First-principles data

1. amorphous oxide of Ga and Zn in the atomic ratio 1:5, Zn atom (bonded to 4 O; 3.70 Å from the defect) at interstitial H (charge -1; as a hydroxyl; nearest metals Zn at 2.4 Å, Zn at 2.5 Å, Zn at 2.5 Å, Zn at 2.6 Å and Ga at 2.8 Å): r²SCAN (remark: not checked against measurements; a learned potential made the glass; metals trap two of the electrons, and in HSE06 such forms are almost never as stable as charge +1; includes a lasting rearrangement of the glass; without the cell's charged background, about 0.2 eV higher per unit of positive charge; with the core hole its sign may differ) initial-state zinc 1s core-electron binding energy minus its mean value in the film without defects -0.03 eV, Zn 1s binding energy shift in the initial-state approximation, relative to the same atom without the defect -0.18 eV
2. amorphous In-Ga-Zn-O (In:Ga:Zn = 2:1:2), Zn atom (bonded to 4 O; 3.76 Å from the defect) at interstitial H (charge -1; as H on metal; nearest metals Zn at 1.6 Å, Ga at 1.8 Å, In at 2.8 Å, In at 3.1 Å and In at 3.3 Å): r²SCAN (remark: not checked against measurements; a learned potential made the glass; usually not the lowest form at this charge; without the cell's charged background, about 0.2 eV higher per unit of positive charge; with the core hole its sign may differ) initial-state zinc 1s core-electron binding energy minus its mean value in the film without defects -0.19 eV, Zn 1s binding energy shift in the initial-state approximation, relative to the same atom without the defect -0.07 eV
3. amorphous oxide of In and Zn in the atomic ratio 1:5, Zn atom (neighbours O at 1.90, 1.92, 1.95 and 2.33 Å; nearest metal Zn at 2.81 Å; 2.64 Å from the defect) at an O vacancy (charge +2; the missing O was bonded to 2 In and 2 Zn; nearest metals In at 2.4 Å, In at 2.5 Å, Zn at 2.6 Å, Zn at 2.6 Å and Zn at 3.4 Å): r²SCAN (remark: not checked against measurements; a learned potential made the glass; without the cell's charged background, about 0.2 eV higher per unit of positive charge; with the core hole its sign may differ) initial-state zinc 1s core-electron binding energy minus its mean value in the film without defects 0.44 eV, Zn 1s binding energy shift in the initial-state approximation, relative to the same atom without the defect 0.62 eV
4. non-crystalline InGaZnO$_4$, Zn atom (bonded to 4 O; 3.90 Å from the defect) at an O vacancy (charge +2; the missing O was bonded to 1 In and 2 Zn; nearest metals Zn at 2.0 Å, In at 2.2 Å, Zn at 2.4 Å, Ga at 2.7 Å and Ga at 2.7 Å): r²SCAN (remark: not checked against measurements; a learned potential made the glass; without the cell's charged background, about 0.2 eV higher per unit of positive charge; with the core hole its sign may differ) initial-state zinc 1s core-electron binding energy minus its mean value in the film without defects 0.03 eV, Zn 1s binding energy shift in the initial-state approximation, relative to the same atom without the defect -0.03 eV
5. amorphous In-Ga-Zn-O (In:Ga:Zn = 1:1:2), Zn atom (bonded to 4 O; 2.24 Å from the defect) at an O vacancy (charge +2; the missing O was bonded to 1 Ga and 3 Zn; nearest metals Zn at 2.2 Å, Zn at 2.3 Å, Zn at 2.3 Å, Ga at 2.7 Å and Zn at 3.2 Å): r²SCAN (remark: not checked against measurements; a learned potential made the glass; without the cell's charged background, about 0.2 eV higher per unit of positive charge; with the core hole its sign may differ) initial-state zinc 1s core-electron binding energy minus its mean value in the film without defects 0.60 eV, Zn 1s binding energy shift in the initial-state approximation, relative to the same atom without the defect 0.75 eV
6. amorphous In-Ga-Zn-O (In:Ga:Zn = 10:1:1), Zn atom (bonded to 4 O; 3.70 Å from the defect) at an O vacancy holding two H (charge 0; as two H on metals; the missing O was bonded to 2 In and 1 Ga; nearest metals In at 1.8 Å, In at 2.1 Å, Ga at 2.9 Å, In at 3.2 Å and In at 3.5 Å): r²SCAN (remark: not checked against measurements; a learned potential made the glass; with the core hole its sign may differ) initial-state zinc 1s core-electron binding energy minus its mean value in the film without defects -0.10 eV, Zn 1s binding energy shift in the initial-state approximation, relative to the same atom without the defect -0.04 eV
7. amorphous oxide of Ga and Zn in the atomic ratio 1:2, Zn atom (neighbours O at 1.92, 1.96 and 2.31 Å; H at 1.62 Å; nearest metal Zn at 2.92 Å; 1.62 Å from the defect) at an O vacancy holding one H (charge -1; as H on metal; the missing O was bonded to 4 Zn; nearest metals Zn at 1.8 Å, Zn at 1.8 Å, Zn at 2.0 Å, Zn at 2.2 Å and Ga at 3.1 Å): r²SCAN (remark: not checked against measurements; a learned potential made the glass; it may ionize in a larger cell; metals trap two of the electrons, and in HSE06 such forms are almost never as stable as charge +1; without the cell's charged background, about 0.2 eV higher per unit of positive charge; with the core hole its sign may differ) initial-state zinc 1s core-electron binding energy minus its mean value in the film without defects 0.82 eV, Zn 1s binding energy shift in the initial-state approximation, relative to the same atom without the defect 0.82 eV
8. amorphous In-Ga-Zn-O (In:Ga:Zn = 2:1:3), Zn atom (bonded to 4 O; 3.68 Å from the defect) at an O vacancy (charge 0; the missing O was bonded to 3 In and 1 Zn; nearest metals In at 2.2 Å, In at 2.3 Å, Zn at 2.4 Å, Zn at 3.2 Å and Zn at 3.2 Å): r²SCAN (remark: not checked against measurements; a learned potential made the glass; it may ionize in a larger cell; includes a lasting rearrangement of the glass; with the core hole its sign may differ) initial-state zinc 1s core-electron binding energy minus its mean value in the film without defects -0.45 eV, Zn 1s binding energy shift in the initial-state approximation, relative to the same atom without the defect -0.53 eV
9. amorphous In-Ga-Zn oxide (In:Ga:Zn = 5:1:6), Zn atom (bonded to 5 O; 3.85 Å from the defect) at interstitial H (charge +1; as a hydroxyl; nearest metals Zn at 2.4 Å, Zn at 2.4 Å, In at 2.6 Å, Ga at 2.7 Å and In at 2.9 Å): r²SCAN (remark: not checked against measurements; a learned potential made the glass; without the cell's charged background, about 0.2 eV higher per unit of positive charge; with the core hole its sign may differ) initial-state zinc 1s core-electron binding energy minus its mean value in the film without defects -0.22 eV, Zn 1s binding energy shift in the initial-state approximation, relative to the same atom without the defect -0.25 eV
10. amorphous Ga-Zn oxide (Ga:Zn = 2:1), Zn atom (bonded to 6 O; 3.82 Å from the defect) at interstitial H (charge -1; as H on metal; nearest metals Ga at 1.7 Å, Zn at 1.8 Å, Ga at 2.2 Å, Zn at 3.0 Å and Ga at 3.1 Å): r²SCAN (remark: not checked against measurements; a learned potential made the glass; usually not the lowest form at this charge; without the cell's charged background, about 0.2 eV higher per unit of positive charge; with the core hole its sign may differ) initial-state zinc 1s core-electron binding energy minus its mean value in the film without defects -0.46 eV, Zn 1s binding energy shift in the initial-state approximation, relative to the same atom without the defect -0.12 eV
11. amorphous In-Ga-Zn oxide (In:Ga:Zn = 1:1:4), Zn atom (bonded to 4 O; 3.26 Å from the defect) at an O vacancy holding one H (charge +1; as H on metal; the missing O was bonded to 2 In and 2 Zn; nearest metals In at 1.9 Å, Zn at 2.0 Å, Zn at 2.2 Å, In at 3.0 Å and Ga at 3.0 Å): r²SCAN (remark: not checked against measurements; a learned potential made the glass; without the cell's charged background, about 0.2 eV higher per unit of positive charge; with the core hole its sign may differ) initial-state zinc 1s core-electron binding energy minus its mean value in the film without defects 0.58 eV, Zn 1s binding energy shift in the initial-state approximation, relative to the same atom without the defect 0.24 eV
12. amorphous In-Ga-Zn-O (In:Ga:Zn = 3:2:1), Zn atom (bonded to 4 O; 3.99 Å from the defect) at an O vacancy holding one H (charge -1; as H on metal; the missing O was bonded to 2 In, 1 Ga and 1 Zn; nearest metals Ga at 1.9 Å, Zn at 2.1 Å, In at 2.2 Å, In at 2.4 Å and In at 3.6 Å): r²SCAN (remark: not checked against measurements; a learned potential made the glass; it may ionize in a larger cell; metals trap two of the electrons, and in HSE06 such forms are almost never as stable as charge +1; without the cell's charged background, about 0.2 eV higher per unit of positive charge; with the core hole its sign may differ) initial-state zinc 1s core-electron binding energy minus its mean value in the film without defects 0.20 eV, Zn 1s binding energy shift in the initial-state approximation, relative to the same atom without the defect 0.05 eV
13. amorphous In-Ga-Zn oxide (In:Ga:Zn = 3:1:1), Zn atom (bonded to 4 O; 3.11 Å from the defect) at an O vacancy (charge +2; the missing O was bonded to 2 In and 2 Zn; nearest metals In at 2.0 Å, In at 2.2 Å, Zn at 2.6 Å, Zn at 2.9 Å and Zn at 3.1 Å): r²SCAN (remark: not checked against measurements; a learned potential made the glass; includes a lasting rearrangement of the glass; without the cell's charged background, about 0.2 eV higher per unit of positive charge; with the core hole its sign may differ) initial-state zinc 1s core-electron binding energy minus its mean value in the film without defects 0.30 eV, Zn 1s binding energy shift in the initial-state approximation, relative to the same atom without the defect -0.23 eV
14. amorphous oxide of In and Zn in the atomic ratio 1:1, Zn atom (bonded to 4 O; 2.94 Å from the defect) at interstitial H (charge -1; as H on metal; nearest metals In at 1.8 Å, In at 2.7 Å, Zn at 2.9 Å, In at 2.9 Å and Zn at 3.5 Å): r²SCAN (remark: not checked against measurements; a learned potential made the glass; the structure isn't a minimum in HSE06; usually not the lowest form at this charge; without the cell's charged background, about 0.2 eV higher per unit of positive charge; with the core hole its sign may differ) initial-state zinc 1s core-electron binding energy minus its mean value in the film without defects -0.07 eV, Zn 1s binding energy shift in the initial-state approximation, relative to the same atom without the defect -0.17 eV
15. amorphous In-Ga-Zn oxide (In:Ga:Zn = 1:2:1), Zn atom (bonded to 4 O; 4.00 Å from the defect) at an O vacancy holding one H (charge -1; as H on metal; the missing O was bonded to 2 In and 1 Ga; nearest metals Zn at 1.6 Å, Ga at 1.7 Å, In at 2.3 Å, In at 2.5 Å and In at 3.7 Å): r²SCAN (remark: not checked against measurements; a learned potential made the glass; metals trap two of the electrons, and in HSE06 such forms are almost never as stable as charge +1; without the cell's charged background, about 0.2 eV higher per unit of positive charge; with the core hole its sign may differ) initial-state zinc 1s core-electron binding energy minus its mean value in the film without defects -0.03 eV, Zn 1s binding energy shift in the initial-state approximation, relative to the same atom without the defect -0.26 eV
16. amorphous In-Ga-Zn-O (In:Ga:Zn = 1:3:2), Zn atom (bonded to 5 O; to 4 O without the defect; 3.26 Å from the defect) at interstitial H (charge -1; as H on metal; nearest metals In at 1.8 Å, In at 2.3 Å, Ga at 2.4 Å, Ga at 2.7 Å and Ga at 3.1 Å): r²SCAN (remark: not checked against measurements; a learned potential made the glass; usually not the lowest form at this charge; includes a lasting rearrangement of the glass; without the cell's charged background, about 0.2 eV higher per unit of positive charge; with the core hole its sign may differ) initial-state zinc 1s core-electron binding energy minus its mean value in the film without defects 0.14 eV, Zn 1s binding energy shift in the initial-state approximation, relative to the same atom without the defect -0.17 eV
17. amorphous oxide of In and Zn in the atomic ratio 1:3, Zn atom (bonded to 5 O; to 4 O without the defect; 3.69 Å from the defect) at an O vacancy (charge 0; the missing O was bonded to 1 In and 3 Zn; nearest metals Zn at 1.5 Å, Zn at 1.5 Å, In at 2.1 Å, Zn at 2.5 Å and Zn at 3.0 Å): r²SCAN (remark: not checked against measurements; a learned potential made the glass; it may ionize in a larger cell; with the core hole its sign may differ) initial-state zinc 1s core-electron binding energy minus its mean value in the film without defects -0.09 eV, Zn 1s binding energy shift in the initial-state approximation, relative to the same atom without the defect -0.08 eV
18. amorphous Ga-Zn oxide (Ga:Zn = 1:1), Zn atom (bonded to 5 O; to 4 O without the defect; 3.72 Å from the defect) at an O vacancy (charge +2; the missing O was bonded to 2 Ga and 1 Zn; nearest metals Zn at 2.1 Å, Ga at 2.1 Å, Ga at 2.5 Å, Ga at 3.1 Å and Ga at 3.7 Å): r²SCAN (remark: not checked against measurements; a learned potential made the glass; includes a lasting rearrangement of the glass; without the cell's charged background, about 0.2 eV higher per unit of positive charge; with the core hole its sign may differ) initial-state zinc 1s core-electron binding energy minus its mean value in the film without defects 0.04 eV, Zn 1s binding energy shift in the initial-state approximation, relative to the same atom without the defect -0.23 eV
19. amorphous In-Zn oxide (In:Zn = 1:2), Zn atom (bonded to 4 O; 3.99 Å from the defect) at an O vacancy holding one H (charge +1; as H on metal; the missing O was bonded to 2 In and 1 Zn; nearest metals Zn at 1.8 Å, In at 2.0 Å, In at 2.3 Å, In at 3.2 Å and Zn at 3.5 Å): r²SCAN (remark: not checked against measurements; a learned potential made the glass; without the cell's charged background, about 0.2 eV higher per unit of positive charge; with the core hole its sign may differ) initial-state zinc 1s core-electron binding energy minus its mean value in the film without defects -0.08 eV, Zn 1s binding energy shift in the initial-state approximation, relative to the same atom without the defect 0.13 eV
20. amorphous In-Ga-Zn-O (In:Ga:Zn = 1:3:6), Zn atom (neighbours O at 1.85, 1.90 and 1.92 Å; nearest metal Zn at 3.07 Å; 2.31 Å from the defect) at an O vacancy (charge +2; the missing O was bonded to 1 Ga and 3 Zn; nearest metals Zn at 2.3 Å, Zn at 2.5 Å, Zn at 2.6 Å, Ga at 2.8 Å and Zn at 3.2 Å): r²SCAN (remark: not checked against measurements; a learned potential made the glass; includes a lasting rearrangement of the glass; without the cell's charged background, about 0.2 eV higher per unit of positive charge; with the core hole its sign may differ) initial-state zinc 1s core-electron binding energy minus its mean value in the film without defects 0.95 eV, Zn 1s binding energy shift in the initial-state approximation, relative to the same atom without the defect 1.22 eV